Simulation summary

We ran PBE+D3(BJ) on Br₆GeZn (#146) and found that its lowest zone-centre optic mode frequency (negative when imaginary) is 59.34 cm-1, its orientationally averaged electronic relative permittivity εr,∞ is 4.948 and its orientationally averaged refractive index in the long-wavelength limit is 2.224.

We ran PET-OMat-S (machine-learned potential) on Ge₂PdPt (#26) and found that its lowest zone-centre optic mode frequency (negative when imaginary) is 53.65 cm-1.

We ran PET-OMAD-S (machine-learned potential) on Nb2AsP (Imm2) and found that its lowest zone-centre optic mode frequency (negative when imaginary) is 149.8 cm-1.

When CaCdH₄O₄ (#10) is calculated with SevenNet-0+D3(BJ) (machine-learned potential), the lowest zone-centre optic mode frequency (negative when imaginary) is 88.76 cm-1.

We ran PBEsol on ordered Ta₀.₅Nb₀.₅N (#44) and found that its lowest zone-centre optic mode frequency (negative when imaginary) is 236.0 cm-1.

We ran SevenNet-0 (machine-learned potential) on ordered In₀.₆Ga₀.₂Al₀.₂P (#160) and found that its lowest zone-centre optic mode frequency (negative when imaginary) is 41.84 cm-1.

We ran MACE-MPA-0 (machine-learned potential) on CoGe₂Pt (#31) and found that its lowest zone-centre optic mode frequency (negative when imaginary) is 62.42 cm-1.

When In4AlSb5 (Cm) is calculated with SevenNet-l3i5 (machine-learned potential), the lowest zone-centre optic mode frequency (negative when imaginary) is 32.10 cm-1.

We ran PBEsol on ordered Ga₀.₄Al₀.₆As₀.₆Sb₀.₄ (#160) and found that its lowest zone-centre optic mode frequency (negative when imaginary) is 36.96 cm-1.

When In4GaSb5 (R3m) is calculated with PBE, the lowest zone-centre optic mode frequency (negative when imaginary) is 25.21 cm-1.

When CsTlClI (P4mm) is calculated with PET-OMat-S+D3(BJ) (machine-learned potential), the lowest zone-centre optic mode frequency (negative when imaginary) is 17.74 cm-1.

When Ag₂Al₅Cu₃ (#12) is calculated with PET-OMat-S (machine-learned potential), the lowest zone-centre optic mode frequency (negative when imaginary) is 58.65 cm-1.

When Pb6SSe5 (C2/m) is calculated with PBE, the lowest zone-centre optic mode frequency (negative when imaginary) is 18.91 cm-1.

When Ge₂NiPd (#31) is calculated with PET-OMat-S (machine-learned potential), the lowest zone-centre optic mode frequency (negative when imaginary) is 82.87 cm-1.

We ran SevenNet-l3i5 (machine-learned potential) on ordered Sc₀.₄In₀.₂Al₀.₄N (#12) and found that its lowest zone-centre optic mode frequency (negative when imaginary) is -74.65 cm-1.

We ran PBE on MnNb (#65) and found that its lowest zone-centre optic mode frequency (negative when imaginary) is 190.6 cm-1.